Calculated properties

When a Ti atom (bonded to 1 O at 1.93 Å and 5 N at 2.06 to 2.26 Å; in the electrode's outer plane) in a stack of monoclinic HfO2(010) between TiN(001) electrodes with 7.5 more O per nm² is calculated with PBEsol ΔSCF on r2SCAN geometries (remark: atoms' shifts narrowly missed their lab check; one small model of the interface), the core-level Ti 2p3/2 binding energy (from the Fermi level, calibrated to one measured line) is 456.26 eV, the core-level Ti 2p binding-energy shift (relative to the mean line inside the electrode) is 0.69 eV, the initial-state part of the Ti 2p shift (relative to the mean line inside the electrode) is 0.52 eV and the final-state (screening) part of the Ti 2p shift (relative to the mean line inside the electrode) is 0.17 eV.
We ran r2SCAN ΔSCF on r2SCAN+rVV10 geometries on a surface Ti atom (bonded to H and 8 Si, and to P of the adsorbate; level with the adsorbate-free surface's top heavy atom) beside reacted PH3 (split into PH2 (on Si and Ti) and H (on Si and Ti)) on clean C54-TiSi2(001) slab (at a coverage of 0.64/nm²) (remark: its lab check passed, but had no case like this; the thin slab distorts; the surface is metastable, as it has a lower form; its calibration, in a metal, may not carry over; other products may be lower) and found that its core-level Ti 2p3/2 binding energy (from the Fermi level, calibrated to one measured line) is 453.85 eV.
We ran PBEsol ΔSCF on r2SCAN+rVV10 geometries on a surface Ti atom (bonded to 5 N, and to O of the adsorbate; 0.1 Å below the adsorbate-free surface's top heavy atom) beside intact adsorbed BuOH on bare TiN(100) (coverage 0.86 per nm²) (remark: its lab check passed, but had no case like this; its calibration, in a metal, may not carry over) and found that its core-level Ti 2p3/2 binding energy (from the Fermi level, calibrated to one measured line) is 454.88 eV.
We ran HSE06 ΔSCF on r2SCAN+rVV10 geometries on the hydroxylated (001) surface of anatase TiO2 with 4.7 terminal OH groups per nm² (remark: the real surface's full reconstruction is left out; its calibration, in a metal, may not carry over) and found that its core-level Ti 2p3/2 binding energy (interior line, about 5 Å deep, from the vacuum level, calibrated to one measured line) is 463.84 eV.